Simulation summary

Crystal & Space group & System & Theory & Remark & Result \\
\hline
ordered Sn$_{0.5}$Ge$_{0.5}$SSe & No. 16 & - & mBJ & - & effective mass of electrons 0.71 m₀ \\
Sr2AuAl & R3m & (11-20) surface, 4.5 Å film & r2SCAN+SOC & doubtful & density of states within about 0.2 eV of the Fermi energy 0.881 states/eV per atom \\